First-principles data

## Sr3Sn2O7 in the Ruddlesden-Popper structure, SG Cmc21, stress = 0, ideal RP axes a ≤ b
DFT (PBEsol) results
remark: not checked against measurements
mean polar displacement Δ_Sn along a: 0.007 Å
average polar displacement of Sn along b: 0.007 Å
average polar shift of Sn in the c direction: 0.000 Å
ionic polarization calculated from formal charges: 3.9 μC/cm2